{"compound": "Mn6Ga5Al", "space_group": "Cmmm", "system": "(010) surface, 11.4 Å film", "method": "DFT-r2SCAN", "work function φ [eV]": 4.41}
{"compound": "Al2RhLa", "system": "(001) thin film, around 11 Å in thickness, indices relative to the ordered structure's axes", "method": "DFT (LDA)", "work function φ [eV]": 4.06}
{"compound": "Pd2NpSi2(100) surface", "space_group": "I4/mmm", "system": "4.0 Å thick film", "method": "MS-B86bl", "remark": "not the ground state", "work function φ [eV]": 3.98}
{"compound": "Pt2TaS3Se3", "space_group": "Cm", "system": "atomically thin sheet, 1-layer slab", "method": "r2SCAN+D3(BJ)", "remark": "doubtful", "work function φ [eV]": 4.72}
{"compound": "InZr5(100) surface", "space_group": "Cmmm", "system": "4.4 Å thick film", "method": "DFT-PBEsol", "work function φ [eV]": 3.75}
{"compound": "ScPt", "system": "(110) film, about 14 Å thick, with Ir for the outermost Pt", "method": "DFT-r2SCAN", "work function φ [eV]": 3.87}
{"compound": "HfSTe", "space_group": "P2/m", "system": "sheet, 1 layer", "method": "DFT (LDA)", "work function φ [eV]": 5.25}
{"compound": "Mo2WTa3(100) surface", "space_group": "Cmmm", "system": "9.2 Å thick film", "method": "DFT-r2SCAN", "work function φ [eV]": 4.78}
{"compound": "Pd2Te", "system": "(001) film, about 12 Å thick, with Ni for the outermost Pd", "method": "DFT-r2SCAN", "work function φ [eV]": 4.39}
{"compound": "CoTe", "space_group": "P4/nmm", "system": "atomically thin sheet, 1-layer slab", "method": "r2SCAN+rVV10", "work function φ [eV]": 4.24}
{"compound": "WPd2Ag", "space_group": "P4/mmm", "system": "(110) surface, 5.9 Å film", "method": "DFT-HSE06", "work function φ [eV]": 4.50}
{"compound": "La2O(110) surface", "space_group": "P4/mmm", "system": "10.2 Å thick film", "method": "HISS", "work function φ [eV]": 2.43}
{"compound": "Mn3NaO6(010) surface", "space_group": "C2/m", "system": "12.6 Å thick film", "method": "DFT-r2SCAN", "work function φ [eV]": 4.20}
{"compound": "NiCu2AsS4(100) surface", "space_group": "I-42m", "system": "13.0 Å thick film", "method": "vdW-DF-C09", "work function φ [eV]": 5.06}
{"compound": "HfGe2(0001) surface", "space_group": "P6_222", "system": "16.3 Å thick film", "method": "DFT (LDA)", "work function φ [eV]": 4.07}
{"compound": "Al4CoIr5", "system": "(110) thin film, approximately 8 Å thick, with Cu on the outermost Co sites", "method": "HISS", "remark": "doubtful", "work function φ [eV]": 5.05}